[r²SCAN+rVV10] In2Ge2O7 (space group Fd-3m): bulk modulus = 234 GPa
[DFT (r2SCAN)] MAX-phase Hf2SnN, (20-21) surface plane: surface energy = 1.4 J/m²